First-principles data

When the (110) facet of TiVRuSn (F-43m) (8.9 Å film) is calculated with r2SCAN+D3(BJ), the work function is 4.34 eV.
We ran PBEsol on MnCu3Fe6Al6 (C2) and found that its magnetic moment per atom is 0.19 μ_B/atom.
When the (100) facet of Zr$_3$Fe (Cmcm) (6.5 Å film) is calculated with EAM (force field), the surface formation energy is 1.93 J/m^2.
When Cl substituting for Se (site 6 of 6) in YTlP2Se6 (P21) (8.33% Cl) is calculated with HSE06, the theoretical maximum bandgap in the neighbourhood of the Fermi energy is 1.654 eV and the theoretical E$_{LUMO}$ − E$_{HOMO}$ is 0.000 eV.
When CdSn$_4$Te$_5$ (I4/m) is calculated with HSE06 (remark: doubtful), the density of states N(E) averaged over approximately E$_F$ ± 0.4 eV is 0.131 states/eV per atom.
We ran r²SCAN on Se$_{Cl}$ (site 1 of 2) in Na$_2$PbMnCl$_6$ (R3) (1 in 24) and found that its substitution energy E$_{sub}$ is 2.69 eV.
We ran HSEsol on the (11-20) facet of Zr$_2$AlC (R-3m) (6.6 Å film) and found that its density of states N(E) averaged over approximately E$_F$ ± 0.2 eV is 0.588 states/eV per atom.
When V$_{Pt}$ (q = 0) in Sc$_2$PtSn (P2$_1$/m) (32-atom cell, from the pure elements) is calculated with HSE06 (remark: doubtful: it includes the strain energy of another functional's geometry), the defect formation energy is 3.80 eV.
We ran SOGGA on the (10-10) facet of SrPtIn (P-62m) (6.6 Å film) (remark: doubtful: it includes the strain energy of another functional's geometry) and found that its surface formation energy is 0.89 J/m^2.
When the (110) facet of Ti$_2$ZnAl (P4/mmm) (5.9 Å film) is calculated with MS1 (remark: doubtful: it includes the strain energy of another functional's geometry), the surface formation energy is 1.84 J/m^2.
We ran PBEsol on MgCo (Fd-3m) and found that its E$_{form}$ is 0.01 eV per atom.
We ran OFR2 on Sn$_{Al}$ in Ni$_5$Al (P-62m) (1 in 6) and found that its density of states N(E) averaged over approximately E$_F$ ± 0.4 eV is 1.354 states/eV per atom, its spin polarisation in the vicinity of the Fermi level is -23.38 %, its M$_{tot}$ per cell is 6.03 μB and its largest single-site spin moment (m$_{max}$) is 0.255 μB.
We ran PBEsol on Sr$_2$PdNiAs$_4$ (Pm) and found that its lattice parameter a is 4.431 Å, its cell length b is 4.441 Å and its lattice constant c is 8.612 Å.
We ran HSE06 on PtCu$_6$ (I4/mmm) and found that its density of states N(E) averaged over approximately E$_F$ ± 0.4 eV is 0.248 states/eV per atom.
When the (101) surface of Ag3Cu7 (P4/mmm) (5.6 Å film) is calculated with PBEsol, the work function is 4.53 eV.
When Si2CGe (Pmm2) is calculated with LDA, the density of states N(E) averaged over approximately E$_F$ ± 0.4 eV is 0.118 states/eV per atom.
When Mn$_{Sc}$ in 2H-ScCuO$_2$ (P6$_3$/mmc) (1 in 8) is calculated with PBEsol (remark: doubtful: two programs disagree under PBEsol), the substitution energy E$_{sub}$ is 5.24 eV.
We ran r²SCAN on a neutral Ag-on-Te antisite in Ag2ZnSnS2Te2 (Fmm2) (32-atom cell, from the pure elements) and found that its defect formation energy is 1.55 eV.
When Cs3IrH6 (Fm-3m) is calculated with TM, the theoretical direct band gap is 2.832 eV.
When Sb4SiS8 (F-43m) is calculated with PBEsol+D3, the m$_h$* (harmonic average over directions) is 0.600 m0.
We ran HSE06 on the (100) facet of YZnSbO (P4/nmm) (8.1 Å film) and found that its theoretical direct band gap is 1.086 eV.
When the (10-11) facet of Mo$_3$N$_2$ (R-3m) (7.3 Å film) is calculated with r²SCAN, the work function is 4.54 eV.
We ran CAM-B3LYP+SOC on V$_{Ba}$ (q = 0) in Ba$_2$GeTe$_2$F$_2$ (P-4m2) (28-atom cell) and found that its theoretical maximum bandgap in the neighbourhood of the Fermi energy is 1.635 eV and its theoretical E$_{LUMO}$ − E$_{HOMO}$ is 1.635 eV.
We ran PBEsol on Cu substituting for Ni in YbNiSb (F-43m) (1 in 8) (remark: doubtful) and found that its density of states N(E) averaged over approximately E$_F$ ± 0.4 eV is 4.514 states/eV per atom and its M$_{tot}$ per cell is 2.643 μB.
We ran r²SCAN on RhAuCu$_2$ (P4/mmm) and found that its average volume per atom is 13.7 Å^3/atom.
We ran MACE-MPA-0 (machine-learned potential) on Cr$_{W}$ in orthorhombic WP$_2$ (1 in 12) and found that its substitution energy E$_{sub}$ is 0.42 eV.
When a freestanding sheet of HfTiS$_2$Se$_2$ (C2/m) (2 layers) is calculated with HSE06+D3, the theoretical E$_{gap}$ is 0.76 eV.
When half-Heusler ZrPdGe (F-43m) is calculated with LDA (remark: doubtful: it includes the strain energy of another functional's geometry), the E$_{form}$ is -0.83 eV per atom.
When the (100) facet of KAgSe (P4/nmm) (4.4 Å film) is calculated with HSE06, the theoretical E$_{gap}$ is 1.33 eV.
We ran OFR2 on V$_3$GaC$_2$ (P6$_3$/mmc) and found that its density of states N(E) averaged over approximately E$_F$ ± 0.4 eV is 0.553 states/eV per atom.
When the (11-20) facet of FrRuF$_6$ (R-3m) (4.1 Å film) is calculated with HISS, the largest single-site spin moment (m$_{max}$) is 1.979 μB.
When the (11-20) surface of IrNi2Sb6 (P-31m) (9.9 Å film) is calculated with HSE06, the work function is 4.72 eV.